crystal & space group & functional & remark & result \\
\hline
tetragonal Ti$_{4}$CoIr & P4/mmm, #123 & r2SCAN & - & V/N 14.9 Å³ per atom \\
tetragonal Ni$_{9}$Si$_{2}$Sb & P4/mmm, #123 & r2SCAN & metallic, and in good metals electrons carry most of the heat & B/G ratio 2.15; P-wave velocity V$_{P}$ 6.36 km/s; shear sound velocity 3.40 km/s; average sound velocity 3.80 km/s; Debye temp. 507 K; κ$_{ph}$,min 1.5 W/mK \\